r2SCAN+rVV10 gives a neutral native lithium interstitial in Cs2LiBi (No. 63) (32-atom supercell, elemental reference states) a formation energy of 0.98 eV.
DFT (PBEsol) gives MgAl2GeN4(100) surface (No. 121) (4.5 Å thick) a work function of 5.80 eV.
hybrid DFT (HSE06) predicts that LaPtGa2Al (No. 44) has a calculated band gap of 0.00 eV.
LAK predicts that a neutral S-on-Se antisite (site 1 of 2) in CdZn5S4Se2 (Pm) (24-atom cell, from the pure elements) (remark: doubtful: it includes the strain energy of another functional's geometry) has a formation energy of -0.44 eV.
optB88-vdW gives a neutral platinum-on-palladium antisite defect (site 3 of 5) in PtPd12Bi3 (No. 123) (32-atom host supercell) a density of states within about 0.4 eV of the Fermi level of 0.785 states/eV per atom.
HISS gives RuIr8(110) surface (No. 139) (17.2 Å thick) a work function of 5.85 eV.
DFT (LDA) gives V2O3(100) surface (No. 12) (9.9 Å thick) a density of states within about 0.2 eV of the Fermi level of 0.531 states/eV per atom.
DFT (LDA) predicts that InGa4As2Sb3 (No. 22) has a calculated gap between filled and empty levels of 0.000 eV.